Computed values

Q: What does DFT-PBEsol give for Al2Ga2N3P (P3m1) (remark: doubtful)?
A: The phonon contribution to the basal-plane electrical resistivity at 300 K is 32.93 uOhm cm, the phonon-limited resistivity along the c axis at 300 K is 40.20 uOhm cm, the electron-phonon mass enhancement parameter λ is 0.161 and the electronic MFP λ_e (T = 300 K) is 33.71 nm.

Task: estimate the HSE06+D3 result for solid hydrogen peroxide (HO) (external pressure of 6 GPa).
Answer: minimum optical phonon frequency ω_min at the Γ point (imaginary modes negative) 121.2 cm^-1

Q: What does SevenNet-0 (machine-learned potential) give for KBC (P63/mmc) (remark: doubtful: it relaxed to a cell whose proportions differ from the given one's by over 8%)?
A: The G_Hill is 38.85 GPa, the Young's modulus (Voigt–Reuss–Hill average) is 104.4 GPa, the second-order elastic constant C11 is 359.1 GPa, the second-order elastic constant C12 is 135.7 GPa, the second-order elastic constant C13 is 86.53 GPa and the second-order elastic constant C33 is 69.09 GPa.

Q: What does PBEsol+U+D3(BJ)-ATM give for VSbO5 (P4/nmm) (remark: doubtful: it relaxed to a cell whose proportions differ from the given one's by over 8%)?
A: The second-order elastic constant C13 is 48.00 GPa, the second-order elastic constant C33 is 44.47 GPa, the second-order elastic constant C44 is 38.40 GPa and the Poisson's ratio from the Hill-averaged bulk and shear moduli is 0.279.

Q: What does DFT-r2SCAN give for Cs2ZnCl5 (P4/mmm)?
A: The mean density of states in a window of roughly ±0.4 eV centred on E_F is 1.192 states/eV per atom and the highest zone-center phonon frequency of the computed cell is 240.6 cm^-1.

Q: What does optB88-vdW give for TiZn (Cmmm)?
A: The mean density of states in a window of roughly ±0.4 eV centred on E_F is 0.779 states/eV per atom.

Task: estimate the r²SCAN0 result for ZrTe2S6 (C2/m).
Answer: theoretical smallest direct gap 2.179 eV

Q: What does DFT-r2SCAN give for Mn2YbSb2 (P-3m1) (remark: not the ground state; without LO-TO splitting)?
A: The top zone-centre optical mode is 182 cm^-1.

Q: What does DFT-r2SCAN give for PbFeMn2 (P4/mmm) (remark: doubtful)?
A: The formation energy is 0.24 eV atom⁻¹.

Task: estimate the r²SCAN+D4 result for K2HOCl (P2_1/m).
Answer: low-frequency dielectric constant 5.7

Task: estimate the DFT-HSE06 result for CsLiS (R-3m).
Answer: theoretical E_gap 1.87 eV

Task: estimate the DFT (LDA) result for BeCdSn2P4 (I-4) (remark: doubtful).
Answer: electron effective mass m* 0.24 m0